When Mn2C (Pnnm) is calculated with LDA, the density of states within about 0.2 eV of the Fermi level is 1.369 states/eV per atom, the spin polarisation near the Fermi level is 38.39 % and the largest spin moment on one atom is 1.203 μB.
We ran optB88-vdW on Fe3Se (Cmcm) and found that its density of states within about 0.2 eV of the Fermi level is 0.867 states/eV per atom, its spin polarisation near the Fermi level is -38.30 % and its largest spin moment on one atom is 2.753 μB.
When MgSnB4 (P6/mmm) is calculated with r²SCAN, the density of states within about 0.2 eV of the Fermi level is 0.275 states/eV per atom.
We ran PBEsol on TaNi₃ (Pmmn) and found that its density of states within about 0.2 eV of the Fermi level is 0.618 states/eV per atom, its shear modulus (Hill average) is 93.03 GPa, its Young's modulus (Hill average) is 247.9 GPa, its Poisson's ratio (Hill average) is 0.333, its longitudinal speed of sound in a polycrystal is 5.453 km/s and its transverse speed of sound in a polycrystal is 2.731 km/s.
We ran WC on Os2CoGe (F-43m) and found that its density of states within about 0.2 eV of the Fermi level is 1.290 states/eV per atom, its mean Fermi velocity is 2.420 10⁵ m/s, its spin polarisation near the Fermi level is -33.12 % and its largest spin moment on one atom is 1.309 μB.
We ran BEEF-vdW on a sheet of TaMoS2Se2 and found that its density of states within about 0.2 eV of the Fermi level is 0.553 states/eV per atom.
When La₂CuN₃ (Immm) (+2.4% biaxial strain parallel to (100)) is calculated with LDA, the density of states within about 0.2 eV of the Fermi level is 0.746 states/eV per atom and the largest spin moment on one atom is 0.000 μB.
When Pt₄NiAl₂Co₃ (Amm2) is calculated with r²SCAN, the density of states within about 0.2 eV of the Fermi level is 0.439 states/eV per atom, the spin polarisation near the Fermi level is -39.46 % and the largest spin moment on one atom is 2.044 μB.
When Ag₂Cu₄Pt (Imm2) (+1.2% [100] uniaxial strain) is calculated with PBEsol, the density of states within about 0.2 eV of the Fermi level is 0.320 states/eV per atom, the energy relative to the unstrained cell is 0.635 meV/atom and the uniaxial stress, positive in tension is 1.323 GPa.
We ran r²SCAN on epsilon-dititanium nitride (P4₂/mnm) ((110)-plane biaxial strain: +2.4%, cell clamped out of plane) and found that its density of states within about 0.2 eV of the Fermi level is 0.486 states/eV per atom, its energy relative to the unstrained cell is 22.10 meV/atom and its mean in-plane stress, positive in tension is 11.57 GPa.
We ran HISS on In₃As₂Sb (Immm) (+2% biaxial strain parallel to (001)) and found that its density of states within about 0.2 eV of the Fermi level is 0.476 states/eV per atom, its energy relative to the unstrained cell is 6.397 meV/atom and its mean in-plane stress, positive in tension is 1.845 GPa.
We ran r²SCAN+rVV10 on rutile WO2 (P42/mnm) (remark: doubtful) and found that its density of states within about 0.2 eV of the Fermi level is 0.287 states/eV per atom.
When Hf₂Cu₂PbSiAs₂ (P4̄m2) is calculated with AM05, the density of states within about 0.2 eV of the Fermi level is 0.133 states/eV per atom.
When MgZr4N5 (I4/m) is calculated with PBEsol+SOC, the density of states within about 0.2 eV of the Fermi level is 0.226 states/eV per atom.
When La₄TaAs₂Te (P2/m) is calculated with PBEsol, the density of states within about 0.2 eV of the Fermi level is 1.127 states/eV per atom, the shear modulus (Hill average) is 24.92 GPa, the Young's modulus (Hill average) is 66.11 GPa, the Poisson's ratio (Hill average) is 0.326, the longitudinal speed of sound in a polycrystal is 3.673 km/s and the transverse speed of sound in a polycrystal is 1.865 km/s.
We ran LDA+SOC on Ti₅Fe₄Rh (P4/mmm) and found that its density of states within about 0.2 eV of the Fermi level is 0.766 states/eV per atom, its largest spin moment on one atom is 0.284 μB and its largest orbital moment on one atom, in size is 0.006 μB.